Simulation summary

According to r²SCAN+rVV10, a surface Si atom (bonded to 3 N, and to P of the adsorbate; 0.1 Å below the adsorbate-free surface's top heavy atom) beside reacted PH3 (split into PH2 (on Si) and H (on N)) on beta-Si3N4 (0001) (clean surface) (surface concentration Γ = 0.67 nm⁻²) (remark: the surface is metastable, as it has a lower form; other products may be lower) has a shortest Si–N bond of 1.64 Å, a distance from Si to its farthest bonded N neighbor of 1.84 Å and a Si(surface)-P(adsorbate) bond distance of 2.27 Å.

According to r²SCAN+rVV10, a Si atom (bonded to 4 N) of gaseous tetrakis(isocyanato)silane (Si(NCO)4) (isolated molecule) has a shortest Si–N bond of 1.68 Å and a distance from Si to its farthest bonded N neighbor of 1.69 Å.